Within HSE, intermetallic BaPdZn2Ga in Imm2, orthorhombic (at 2 GPa) is found to have a D(E) averaged from about 0.2 eV below to about 0.2 eV above EF of 0.429 states/eV per atom.
the magnesium titanium indium nitride MgTi4InN2 in P-6m2, hexagonal was studied in HSE, where its D(E) averaged from about 0.2 eV below to about 0.2 eV above EF equals 0.397 states/eV per atom.
Within HISS, the titanium niobium phosphide TiNbP2 in P-3m1, trigonal (on the lattice of TiWP2) is found to have a D(E) averaged from about 0.2 eV below to about 0.2 eV above EF of 0.435 states/eV per atom and a mean magnitude of the group velocity on the Fermi surface of 4.631 10⁵ m/s.
Within GGA-PBEsol, intermetallic Mg2TiRh4In in P4/mmm, tetragonal (remark: doubtful: the average over energy may be far from the value at the Fermi level itself, and can even change the other way) is found to have a D(E) averaged from about 0.2 eV below to about 0.2 eV above EF of 0.235 states/eV per atom.